First-principles data

tetragonal Ca2Zn7Al [#115] by r2SCAN => plasma frequency 6.46 eV, rms Fermi velocity 8.49 ×10⁵ m/s, resistivity times mean free path 10.4 ×10⁻¹⁶ Ω m², lowest plasma frequency 5.61 eV, highest plasma frequency 6.85 eV, resistivity times mean free path along best axis 9.01 ×10⁻¹⁶ Ω m²
rhombohedral ScHf2Co9 [#166] by r2SCAN => mean Bader basin volume (Sc) 10.7 Å³, mean Bader basin volume (Hf) 13.6 Å³, mean Bader basin volume (Co) 13.4 Å³
orthorhombic Mg2Pd8Si [#71] by r2SCAN => mean Bader basin volume (Mg) 5.4 Å³, mean Bader basin volume (Pd) 18.5 Å³, mean Bader basin volume (Si) 9.4 Å³
orthorhombic KMnHfS3 [#63] by r2SCAN => magnetisation 0.35 T, spin polarisation at Fermi level -100 %
orthorhombic CaLaAgSi3 [#69] by r2SCAN => interband ε2 (0.5 eV) 23, interband ε2 (0.75 eV) 22, interband ε2 (1 eV) 16, interband ε2 (1.25 eV) 13, interband ε2 (1.5 eV) 14, interband ε2 (2 eV) 12
tetragonal Rh4Pt5Cu [#123] by r2SCAN => magnetisation 0.038 T, spin polarisation at Fermi level 3 %
Sr2PdCu [P21/m] by r2SCAN => nearest neighbours (Pd–Cu) 2.61 Å, nearest neighbours (Sr–Cu) 3.14 Å
Tl2Cu2ZrS4 [C2/m] by r2SCAN => energy above hull 3 meV/atom, cohesive energy 4.18 eV/atom, density 6.56 g/cm³, formation energy with spin-orbit coupling -0.870 eV/atom
YVSb3 [Pbcm] by r2SCAN => electrons per atom (filled shells, Sb 5p) 3.5, band centre from the Fermi level (filled shells, Sb 5p) -3.00 eV
tetragonal LiBa2Ag3Sb4 [#115] by r2SCAN+rVV10 => reflectance (450 nm) 40 %, reflectance (550 nm) 33 %, reflectance (633 nm) 31 %, reflectance (650 nm) 29 %
rhombohedral Ca4Pt2Cu [#166] by r2SCAN => electrons per atom (filled shells, Pt 5d) 9.5, band centre from the Fermi level (filled shells, Pt 5d) -3.13 eV, electrons per atom (filled shells, Cu 3d) 9.9, band centre from the Fermi level (filled shells, Cu 3d) -2.91 eV
orthorhombic inverse perovskite Ca3GeO [#62] by r2SCAN => density 3.32 g/cm³